First-principles data

According to PET-OMat-S (machine-learned potential), La2AlSi (Amm2) (-3% biaxial strain parallel to (010)) has an E_strain of 14.77 meV atom⁻¹ and an average in-plane stress (tensile positive) of -2.993 GPa.
At the PET-MAD-S 1.6 (machine-learned potential) level, Ba2SnTiO6 (Fm-3m) ([110] axis strained uniaxially by -1.5%) shows an E_strain of 2.563 meV atom⁻¹ and a uniaxial stress (tension positive) of -4.153 GPa.
At the HSE06 level, InGa4P5 (Cm) shows an E_form of -0.46 eV atom⁻¹.
According to optB88-vdW, high-temperature La2WO6 has a m_e* of 1.46 m0.